crystal & symmetry & case & theory & remark & result \\
\hline
CsRbPdS$_{2}$(100) slab & Imm2 & 11.0 Å film & PBEsol & - & E$_{surf}$ 0.69 J m⁻² \\
WPd4 & R-3m & neutral C interstitial, 35-atom cell & r2SCAN & - & largest displacement of a host atom 0.082 Å \\
delafossite copper gallium oxide & R$\bar{3}$m & substitutional Nb impurity at the Ga site, 14.3% Nb & PBEsol & - & a 3.023 Å; c 17.08 Å; average nearest-neighbor distance at the 6-coordinate dopant site 2.097 Å; volume change per atom 3.445 % \\
YRuIn$_{3}$ & Pm$\bar{3}$m & substitutional Co impurity at the Ru site, 1 in 6 & SOGGA & - & D(E) averaged from about 0.4 eV below to about 0.4 eV above E$_{F}$ 0.479 states/eV per atom \\
MnFeAl$_{2}$(100) slab & I$\bar{4}$m2 & 3.6 Å film & r2SCAN & - & net spin moment 1.25 μB per atom \\
Pd$_{6}$Au$_{3}$In$_{2}$Sb(001) slab & Immm & 19.3 Å film & r2SCAN & - & WF 4.78 eV \\
Ti$_{5}$TaCo$_{6}$(010) slab & Cmmm & 6.3 Å film & r2SCAN+rVV10 & doubtful: it includes the strain energy of another functional's geometry & E$_{surf}$ 2.57 J m⁻² \\
MgNi$_{5}$Te$_{6}$ & P$\bar{3}$1m & - & MACE-MPA-0 (machine-learned potential) & - & bulk modulus B$_{0}$ 81 GPa \\
Hf$_{2}$NbSe$_{3}$Te$_{3}$ & P1 & - & r2SCAN+D3(BJ) & - & mean atomic volume 27.0 A^3/atom \\
TaNbVW & F-43m & - & r2SCAN-L & doubtful: it includes the strain energy of another functional's geometry & formation energy from the elements -0.01 eV/atom \\
Ru$_{2}$CuO$_{6}$(100) slab & P4$_{2}$/mnm & 6.7 Å film & BEEF-vdW & - & WF 6.50 eV \\
ZrMoO4 & I41/amd & (110) surface, 5.3 Å film & PBEsol & - & maximum site-projected spin moment 1.344 μB \\
FePd$_{2}$Cu & P4/mmm & neutral Pd vacancy, 32-atom cell, from the pure elements & HSE06 & doubtful: it includes the strain energy of another functional's geometry & formation energy 1.62 eV \\
LaPt$_{4}$Zn$_{6}$ & P$\bar{6}$m2 & - & r2SCAN+SOC & - & D(E) averaged from about 0.4 eV below to about 0.4 eV above E$_{F}$ 0.343 states/eV per atom \\
CdZn2HgSe4 & I-4 & - & Stillinger-Weber (force field) & - & VRH shear modulus G 26.23 GPa; Young's modulus (Voigt–Reuss–Hill average) 68.57 GPa; highest Γ-point phonon frequency of the simulation cell 315.6 cm⁻¹; energy relative to the composition-weighted average of CdHg$_{3}$Se$_{4}$ and CdZn$_{3}$Se$_{4}$ in their I$\bar{4}$2m forms 4.004 meV per atom; Poisson's ratio (Voigt–Reuss–Hill average) 0.307; polycrystalline longitudinal sound velocity 3.884 km/s \\
TaGeSb(100) slab & P4/nmm & 7.4 Å film & LDA & - & D(E) averaged from about 0.2 eV below to about 0.2 eV above E$_{F}$ 0.802 states/eV per atom \\
SnGe$_{2}$SiSeS$_{7}$ & P1 & - & revPBE0 & - & energy relative to the composition-weighted average of SnGe$_{2}$SiSe$_{8}$ and SnGe$_{2}$SiS$_{8}$ in their P2 forms 6.219 meV per atom \\
BaSr$_{2}$Zn(110) slab & P4mm & 8.5 Å film & vdW-DF-cx & - & WF 1.01 eV \\
Ti$_{4}$WRh$_{3}$ & P4/mmm & - & PBEsol & - & D(E) averaged from about 0.4 eV below to about 0.4 eV above E$_{F}$ 0.925 states/eV per atom \\
GaSF & Pnnm & sheet, 2 layers & r2SCAN & doubtful & hole effective mass (harmonic mean over directions) 3.157 mₑ \\
BaSr2Mg3O6 & C2 & - & r2SCAN & - & hole effective mass (harmonic mean over directions) 2.897 mₑ; VRH shear modulus G 41.42 GPa; Young's modulus (Voigt–Reuss–Hill average) 107.7 GPa; energy relative to the composition-weighted average of BaMgO$_{2}$ and SrMgO$_{2}$ in their P3121 forms 3.807 meV per atom; Poisson's ratio (Voigt–Reuss–Hill average) 0.300; polycrystalline longitudinal sound velocity 5.867 km/s \\
Au$_{3}$InAl(100) slab & P2$_{1}$/m & 10.8 Å film & LDA & doubtful: it includes the strain energy of another functional's geometry & E$_{surf}$ 0.97 J m⁻² \\
Y$_{3}$AgAl$_{3}$Ge$_{2}$ & P31m & neutral Ge vacancy, 27-atom cell, from the pure elements & HSE06 & doubtful: it includes the strain energy of another functional's geometry & formation energy 2.28 eV \\
Tl$_{2}$SnF$_{2}$Cl$_{4}$ & C2/m & substitutional Hg impurity at the Tl site, 1 in 8 & r2SCAN+rVV10 & - & total magnetization of the cell 1 μB; maximum site-projected spin moment 0.555 μB \\